Calculated properties

## SnHfS4 in P3m1, trigonal, +1.5% isotropic strain within the (0001) plane
r2SCAN+D3(BJ) results
computed band gap: 1.44 eV